Calculated properties

Q: What does DFT (PBEsol) give for NiYAs in P6̄m2, hexagonal?
A: The density is 6.937 g/cm³, the mean distance to the nearest neighbour is 2.538 Å, the lattice constant a is 3.990 Å, the lattice constant c is 3.864 Å and the mean distance from the As site to its 3 nearest neighbours is 2.304 Å.